Within HSE06, Cl$_4$F$_2$IrK$_2$ in C2/m is found to have a calculated band gap of 1.6 eV.